| Formula | System | Functional | Remark | Reaction energy including product desorption, relative to the separated reactants [eV] |
|---|---|---|---|---|
| bare Ru(0001) | reaction [C2H5S]* + HfCl4 → Cl* + [C2H5S]HfCl3 at a full inhibitor layer of diethyl disulfide (bound by Et2S2 → 2 C2H5S*; 2.5 per nm²), 1.57 nm² cell | optB88-vdW//r2SCAN+rVV10 | not checked against measurements | 1.13 |
| clean (110) facet of Mo | reaction [C4H9S]* + MoCl5 → Cl* + [C4H9S]MoCl4* at a full inhibitor layer of butanethiol (bound by BuSH → C4H9S* + ½ H2; 5.9 per nm²), less one molecule per cell,, slab cell with a surface area of 1.54 nm² | rev-vdW-DF2//r2SCAN+rVV10 | not checked against measurements; other bonds change too; the separated products may be too high | 0.78 |